{"formula": "HfSeTe", "case": "free-standing 2D crystal, parallel-stacked bilayer, Te on top of Hf", "xc": "DFT-PBE", "remark": "doubtful", "vacuum work function [eV]": 4.8}